{"compound": "PtCrSnO6", "space_group": "P4_2nm", "method": "DFT (r2SCAN)", "computed Eg^dir [eV]": 0.21, "computed band gap with SOC [eV]": 0.16}
{"compound": "LiBiMnBr6", "space_group": "P-31c", "method": "r²SCAN+U+rVV10 shifted to the HSE06 gap", "photon energy at which the direct absorption coefficient reaches 1 μm⁻¹ [eV]": 4.21, "computed onset–gap separation (E_onset − E_gap) [eV]": 0.12, "photon energy at which the direct absorption coefficient reaches 10 μm⁻¹ [eV]": 4.39, "linear absorption coefficient (direct transitions, 589 nm) [per μm]": 0.00, "ideal solar cell efficiency for a 0.5 μm thick absorber with direct absorption only [%]": 0.0}